DFT (LDA) predicts that YUBi2 in P4/mmm (remark: doubtful) has an energy relative to the composition-weighted average of UBi and YBi in their Fm-3m forms of 7.449 meV atom⁻¹.